Computed values

Calculations on Al4InSb5 (I-4) with PET-OMAD-S (machine-learned potential) yield a bulk modulus of 49 GPa.
With MACE-MPA-0 (machine-learned potential), we obtain for BeHgS2Se2Zn2 (P2) a bulk modulus of 60 GPa.
Calculations on Pt5AlGa (P4/mmm) with PET-OMat-S (machine-learned potential) yield a bulk modulus of 180 GPa.
Calculations on Hg3MgSe3Te (Cm) with PET-OMat-S (machine-learned potential) yield a bulk modulus of 39 GPa.
Calculations on GaSiCN (P3m1) with PBEsol yield a bulk modulus of 205 GPa.
With PBEsol, we obtain for AgBa2Br6Na (R3) a bulk modulus of 18 GPa.
Calculations on AgIn2LiSe4 (I-4) with HSE12s yield a bulk modulus of 40 GPa.
Calculations on Mn3V2 (I4/mmm) with PET-OMat-S (machine-learned potential) yield a bulk modulus of 193 GPa.